Calculated properties

1. orthorhombic Al<sub>4</sub>PbCaO<sub>8</sub> in Imm2: r²SCAN atomic volume 12.8 Å³ per atom
2. orthorhombic Fe<sub>5</sub>Mn<sub>24</sub> in Fmm2: r²SCAN computed E<sub>gap</sub> 0.00 eV
3. orthorhombic AlGeS in Cmcm: r²SCAN bulk modulus K 18 GPa
4. (0001)-oriented rhombohedral SiTe surface in R-3m: r2SCAN+rVV10 workfunction 3.88 eV